| formula | symmetry | theory | result |
|---|---|---|---|
| BaCu₄TiO(PO₄)₄ | No. 90 | r2SCAN+U | mean spins with what they induce (Cu) 1 μB |
| RbCoO₂ | No. 122 | DFT-r2SCAN | mean spins with what they induce (Co) 3.44 μB |
| ZrMn₄Al | No. 216 | DFT-r2SCAN | mean spins with what they induce (Mn) 2.59 μB |
| Ba2YMnO6 | Fm-3m | DFT-r2SCAN | mean spins with what they induce (Mn) 3.83 μB |
| Ba₃Hf₂MoO₉ | No. 12 | r2SCAN+U | mean spins with what they induce (Mo) 2 μB |
| NiPt6Sb | Fmmm | DFT-r2SCAN | mean spins with what they induce (Ni) 1.24 μB |
| TlGeVBr₆ | No. 149 | r2SCAN+U+rVV10 | mean spins with what they induce (V) 2 μB |
| TcI₂Cl₂ | No. 71 | r2SCAN+rVV10 | mean spins with what they induce (Tc) 2 μB |